Simulation summary

interstitial O at the 52.2° Σ75 asymmetric GB in bcc W with (3 -4 0)/(2 -11 10) planes, 117 sites prescreened with a machine-learned potential, this one at rank 2 from the most stable, 0.66 solute atoms per square nanometre by GGA-PBEsol (remark: not checked against measurements) → ΔE_seg (reference: solute at its most stable site in bulk W, negative = favourable) -3.15 eV